Compound  Space group  Case  Functional  Remark  Result  expt.
Pd2Ti2GeSi  R3m, no. 160  -  r²SCAN  -  energy of formation -0.7 eV per atom  -
Pb3ZnTe4  P-43m, no. 215  -  TM  -  energy of formation -0.1 eV per atom  -
V9Ti2Re  Cmmm  -  r²SCAN  -  volume 14 Å³ per atom  -
ZrLiKF6  P312, no. 149  -  GGA-PBEsol  without LO-TO splitting  top optical phonon 569 cm⁻¹  -
BeCd2Zn2Se5  Imm2  -  GGA-PBEsol  -  energy of formation -0.6 eV per atom  -
wurtzite gallium nitride  -  shear strain of +1.5% between the [0001] and [1-100] directions  HSE  -  calculated smallest direct gap 3.165 eV  unstrained GaN (wurtzite, P63mc): band gap = 3.4 eV (at Γ)
CuRh2Mo  I4/mmm, no. 139  -  HSE  -  energy of formation -0.2 eV per atom  -
ZnCuNiLa  R3m, no. 160  in the YNiCuZn lattice  r²SCAN  -  resistivity from phonons at 300 K (in the basal plane) 21.33 μΩ cm; resistivity from phonons at 300 K (along c) 55.81 μΩ cm; electron-phonon coupling constant λ 0.569; electrons' mean free path at 300 K 4.969 nm  -
SnHfSe2Te2  P-3m1, no. 164  -  rVV10  -  energy of formation -0.5 eV per atom  -
Ga2CrS4  P-3m1, no. 164  (0001) in-plane biaxial strain of -1.5%  r²SCAN  -  calculated band gap 0.0 eV  -
Cu3MnNi4  Fmm2, no. 42  -  r²SCAN  -  mean distance from Mn to its 12 nearest neighbours 2.532 Å  -
TaTi2Mg  Cmmm, no. 65  -  PET-MAD-S 1.6 (machine-learned potential)  doubtful: it relaxed to a cell whose proportions differ from the given one's by over 8%  shear modulus (Hill average) 40.30 GPa; Young's modulus (Hill average) 105.1 GPa; Poisson's ratio (Hill average) 0.304; longitudinal speed of sound in a polycrystal 4.631 km/s; transverse speed of sound in a polycrystal 2.456 km/s; elastic Debye temperature 307.9 K  -